Computed values

crystal	space group	system	functional	remark	result
diamond cubic Si	-	complex formed by Pt on a lattice site and F at an interstitial site, charge 0, spin 1/2, about Cs symmetry, nucleus: Si with 4 Si at 2.36 Å, 5.93 Å from the atom with the most spin, mean of 2 alike	DD-PBE0 on HSE06 geometries	sensitive to the k-mesh	Voronoi spin population of the atom 0.034 electrons
4H-CSi	-	complex formed by a substitutional N impurity at the C site and a C vacancy, 4H polytype, charge 0, spin 1/2, on the hexagonal site of C and the quasi-cubic site of C, about Cs symmetry, nucleus: Si with 2 C at 2.01 Å and 3 Si at 2.37 to 2.63 Å, 2.63 Å from the atom with the most spin	PBEsol on HSE06 geometries	-	Voronoi spin population of the atom 0.119 electrons
monoclinic HfO2	P2_1/c, monoclinic	complex formed by a substitutional F impurity at the O site and N at an interstitial site, charge +1, spin 1/2, on the O site with 3 Hf at a mean 2.08 Å, about C1 symmetry, nucleus: F with 3 Hf at 2.15 to 2.26 Å and 1 O at 2.45 Å, part of the defect, 2.54 Å from the atom with the most spin	HSE06	this charge is never the stable one	Voronoi spin population of the atom 0.002 electrons; p-orbital spin population in the atom's PAW sphere 0.001 electrons